First-principles data

When Li₂MnF₅ (C2/c) is calculated with r²SCAN+U, the G is 27 GPa and the Young modulus is 71 GPa.
When FePd₁₅Sn₄ (P4/mmm) is calculated with r²SCAN, the G is 57 GPa and the Young modulus is 153 GPa.
When KFe₂GeN (Cmcm) is calculated with r²SCAN, the G is 46 GPa and the Young modulus is 112 GPa.
We ran r²SCAN+rVV10 on Ba₂Sb₂O₇ (Imma) and found that its G is 77 GPa and its Young modulus is 196 GPa.
When B3 beryllium selenide is calculated with r²SCAN, the G is 56.9 GPa and the Young modulus is 138 GPa.
When Y₃Os (Pnma) is calculated with r²SCAN, the G is 31 GPa and the Young modulus is 80 GPa.
When CuCdAlTe3 (Cm) is calculated with r²SCAN+rVV10, the G is 21 GPa and the Young modulus is 56 GPa.
When CdIn₂SiAs₄ (I-42m) is calculated with r²SCAN, the G is 31 GPa and the Young modulus is 80.6 GPa.